Simulation summary

HSE06 run on Ag7ZnCr8Hf8S32 (Fmm2) finished: computed band-gap energy = 0.00 eV
r2SCAN run on Cu2HfGe(11-20) surface (P6_3/mmc) finished: surface energy = 1.58 J/m^2
the study of doping limits (r2SCAN, against HSE06's band edges) run on ilmenite-type CuVO3 (R-3) finished: n-type pinning energy below the CBM = 0.23 eV, p-type Fermi-level pinning energy above the valence-band maximum = 0.26 eV, lower of the n-type and p-type doping limits = 0.23 eV
r2SCAN run on Li3Ga(BO3)2 (P-1) finished: formation energy per atom = -2.43 eV atom⁻¹